First-principles data

With r2SCAN, we obtain for BaSrZnP₂ (space group #36) a band gap's slope at 300 K (by vibrations at a fixed lattice) of -0.17 meV/K, a band gap's zero point shift (by vibrations at a fixed lattice) of -64 meV and a band gap's shift at 300 K (by vibrations at a fixed lattice) of -96 meV.
Calculations on chalcopyrite zinc silicon arsenide with r2SCAN yield a band gap's slope at 300 K (by vibrations at a fixed lattice) of -0.32 meV/K, a band gap's zero point shift (by vibrations at a fixed lattice) of -56 meV and a band gap's shift at 300 K (by vibrations at a fixed lattice) of -122 meV.
Calculations on Cu₂CdGeSe₃S (space group #8) with r2SCAN yield a band gap's slope at 300 K of -0.12 meV/K, a band gap's zero point shift of -41 meV, a band gap's shift at 300 K of -57 meV, a band gap's change from 0 to 300 K of -16 meV and a mean electronic permittivity of 10.80.
Calculations on BaCa₂MgSi₂O₈ (space group #147) with r2SCAN yield a band gap's slope at 300 K (by vibrations at a fixed lattice) of -1.24 meV/K, a band gap's zero point shift (by vibrations at a fixed lattice) of -699 meV and a band gap's shift at 300 K (by vibrations at a fixed lattice) of -913 meV.
With r2SCAN, we obtain for YCuSnS₃ (space group #11) a band gap's slope at 300 K of -0.47 meV/K, a band gap's zero point shift of -109 meV, a band gap's shift at 300 K of -203 meV, a band gap's change from 0 to 300 K of -94 meV and a mean electronic permittivity of 8.10.
Calculations on zinc blende cadmium sulphide (space group #216) with r2SCAN yield a band gap's slope at 300 K (by thermal expansion) of -0.03 meV/K, a band gap's zero point shift (by thermal expansion) of -10 meV and a band gap's shift at 300 K (by thermal expansion) of -12 meV.
With r2SCAN, we obtain for CdAlAsSe (space group #160) a band gap's slope at 300 K (by vibrations at a fixed lattice) of -0.40 meV/K, a band gap's zero point shift (by vibrations at a fixed lattice) of -64 meV and a band gap's shift at 300 K (by vibrations at a fixed lattice) of -154 meV.
Calculations on AgZn₂AlTe₄ (space group #121) with r2SCAN yield a band gap's slope at 300 K (by vibrations at a fixed lattice) of -0.25 meV/K, a band gap's zero point shift (by vibrations at a fixed lattice) of -37 meV and a band gap's shift at 300 K (by vibrations at a fixed lattice) of -93 meV.
With r2SCAN, we obtain for takedaite (tricalcium diborate) a band gap's slope at 300 K (by thermal expansion) of -0.33 meV/K, a band gap's zero point shift (by thermal expansion) of -62 meV and a band gap's shift at 300 K (by thermal expansion) of -127 meV.
Calculations on chalcopyrite magnesium silicon phosphide (space group #122) with r2SCAN yield a band gap's slope at 300 K (by vibrations at a fixed lattice) of -0.29 meV/K, a band gap's zero point shift (by vibrations at a fixed lattice) of -83 meV and a band gap's shift at 300 K (by vibrations at a fixed lattice) of -136 meV.
With r2SCAN, we obtain for wurtzite-stannite copper cadmium germanium sulfide (space group #31) a band gap's slope at 300 K of -0.28 meV/K, a band gap's zero point shift of -85 meV, a band gap's shift at 300 K of -130 meV, a band gap's change from 0 to 300 K of -45 meV and a mean electronic permittivity of 7.80.
Calculations on ordered ZnTe₀.₇₅Se₀.₂₅ (space group #215) with r2SCAN yield a band gap's slope at 300 K (by thermal expansion) of -0.08 meV/K, a band gap's zero point shift (by thermal expansion) of -13 meV and a band gap's shift at 300 K (by thermal expansion) of -28 meV.
Calculations on Al₂GeSe (space group #122) with r2SCAN yield a band gap's slope at 300 K (by vibrations at a fixed lattice) of -0.49 meV/K, a band gap's zero point shift (by vibrations at a fixed lattice) of -92 meV and a band gap's shift at 300 K (by vibrations at a fixed lattice) of -190 meV.
Calculations on zinc-blende CdSe (space group F-43m) with r2SCAN yield a band gap's slope at 300 K (by vibrations at a fixed lattice) of -0.35 meV/K, a band gap's zero point shift (by vibrations at a fixed lattice) of -49 meV and a band gap's shift at 300 K (by vibrations at a fixed lattice) of -134 meV.
With r2SCAN, we obtain for Ga3AlP4 (space group P-43m) a band gap's slope at 300 K of -0.30 meV/K, a band gap's zero point shift of -68 meV, a band gap's shift at 300 K of -126 meV, a band gap's change from 0 to 300 K of -58 meV and a mean electronic permittivity of 8.80.
With r2SCAN, we obtain for ordered Mg₀.₅Cd₀.₅O (space group #166) a band gap's slope at 300 K (by vibrations at a fixed lattice) of -0.50 meV/K, a band gap's zero point shift (by vibrations at a fixed lattice) of -364 meV and a band gap's shift at 300 K (by vibrations at a fixed lattice) of -433 meV.
With r2SCAN, we obtain for beryllium diphosphide (space group #15) a band gap's slope at 300 K of -0.24 meV/K, a band gap's zero point shift of -90 meV, a band gap's shift at 300 K of -127 meV, a band gap's change from 0 to 300 K of -37 meV and a mean electronic permittivity of 9.10.
With r2SCAN, we obtain for BaSi6ON8 (space group Imm2) a band gap's slope at 300 K (by thermal expansion) of 0.00 meV/K, a band gap's zero point shift (by thermal expansion) of -5 meV and a band gap's shift at 300 K (by thermal expansion) of -4 meV.
Calculations on ordered Hf₀.₈₇₅Zr₀.₁₂₅O₂ (space group #1) with r2SCAN yield a band gap's slope at 300 K (by vibrations at a fixed lattice) of -0.71 meV/K, a band gap's zero point shift (by vibrations at a fixed lattice) of -532 meV and a band gap's shift at 300 K (by vibrations at a fixed lattice) of -643 meV.
With r2SCAN, we obtain for ilmenite-type magnesium metagermanate a band gap's slope at 300 K of -0.97 meV/K, a band gap's zero point shift of -703 meV, a band gap's shift at 300 K of -836 meV, a band gap's change from 0 to 300 K of -133 meV and a mean electronic permittivity of 3.40.
Calculations on Ba4Te2SeS (space group P2/m) with r2SCAN yield a band gap's slope at 300 K of -0.41 meV/K, a band gap's zero point shift of -97 meV, a band gap's shift at 300 K of -180 meV, a band gap's change from 0 to 300 K of -83 meV and a mean electronic permittivity of 5.10.
With r2SCAN, we obtain for ordered Ga₀.₂₅Al₁.₇₅O₃ (space group #148) a band gap's slope at 300 K of -0.81 meV/K, a band gap's zero point shift of -832 meV, a band gap's shift at 300 K of -935 meV, a band gap's change from 0 to 300 K of -103 meV and a mean electronic permittivity of 3.20.
With r2SCAN, we obtain for Cd3ZnTe4 (space group I-42m) a band gap's slope at 300 K (by vibrations at a fixed lattice) of -0.28 meV/K, a band gap's zero point shift (by vibrations at a fixed lattice) of -34 meV and a band gap's shift at 300 K (by vibrations at a fixed lattice) of -101 meV.
Calculations on otavite (CdCO3) (space group R-3c) with r2SCAN yield a band gap's slope at 300 K (by thermal expansion) of -0.18 meV/K, a band gap's zero point shift (by thermal expansion) of -54 meV and a band gap's shift at 300 K (by thermal expansion) of -84 meV.